Calculated properties

Crystal & Space group & System & Functional & Result \\
\hline
NaBa2Fe2N3 & C2/c, monoclinic & - & PBEsol+DMFT & largest lasting moment of a d shell in the paramagnet 2.583 μB; largest instantaneous moment of a d shell 2.853 μB \\
γ-molybdenum monocarbide & - & - & PBEsol+DMFT & largest lasting moment of a d shell in the paramagnet 0.030 μB; largest instantaneous moment of a d shell 1.704 μB; mass enhancement of the quasiparticles 1.061 \\
Fe5Sn & Cmmm, orthorhombic & on the lattice of Fe5Ge & PBEsol+DMFT & largest lasting moment of a d shell in the paramagnet 2.147 μB; largest instantaneous moment of a d shell 2.499 μB \\
Ag3VSe4 & Imm2, orthorhombic & - & PBEsol+DMFT & largest lasting moment of a d shell in the paramagnet 0.572 μB; largest instantaneous moment of a d shell 1.877 μB; mass enhancement of the quasiparticles 1.826 \\